DFT results

| crystal | symmetry | system | theory | remark | result |
|---|---|---|---|---|---|
| TlMnAlF6 | P312 | neutral Tl interstitial, 27-atom cell, from the pure elements | HSE06 hybrid DFT | doubtful: it includes the strain energy of another functional's geometry | defect formation enthalpy ΔH_f 2.69 eV |
| sodium bifluoride | Pnnm, no. 58 | substitutional Hg impurity at the Na site, on 1 of 8 sublattice sites | DFT (PBEsol) | - | total spin moment per cell 1 μ_B; highest spin moment of any atom 0.290 μ_B |
| Ga2Y4O | I4/mmm, no. 139 | neutral antisite Y on the Ga sublattice, 35-atom cell, chemical potentials of the pure elements | DFT (PBEsol) | - | defect formation enthalpy ΔH_f 3.20 eV |
| Al5Mo | R-3c, no. 167 | substitutional Si impurity at the Al site (next to 9 Al and 3 Mo), on 1 of 40 sublattice sites | HSE06 hybrid DFT | - | substitutional energy 0.77 eV |